First-principles data

diffusion of Mo along the fcc Rh Σ5 (210)[001] symmetric tilt GB | PBEsol (remark: the same calculation in r2SCAN missed its lab check) | energy of Mo in the substitutional position above its ground-state configuration there: 0.00 eV | E(Mo_Rh + V_Rh pair) − E(most stable Mo state there): 1.18 eV | energy of interstitial or interstitialcy Mo above the most favourable Mo configuration there: 1.23 eV